With DFT-PBEsol, we obtain for NiCu2Zn (space group P4/mmm) a B0 of 169 GPa.
With DFT-PBEsol, we obtain for YCo2Ag (space group P4/mmm) a B0 of 125 GPa.
With hybrid DFT (HSE06), we obtain for Rh2B3 (space group P63/mmc) a B0 of 281 GPa.
With DFT-PBEsol, we obtain for ordered CuAl0.5Ga0.5Cl4 (space group C2) a B0 of 8 GPa.